Formula & System & Theory & Remark & Shift in C 1s core ionisation energy (binding energy plus adsorbate-free surface work function) relative to carbon attached to 4 H in CH₄ gas [eV] \\
\hline
Ru(0001), with a quarter layer of O in hcp hollows (2×2) & C atom (bonded to F, and to 3 Ru of the surface) of intact adsorbed CF, coverage 0.99 per nm² & PBEsol ΔSCF on r2SCAN+rVV10 geometries & not checked against measurements; at best metastable, as a reacted form is lower & -0.36 \\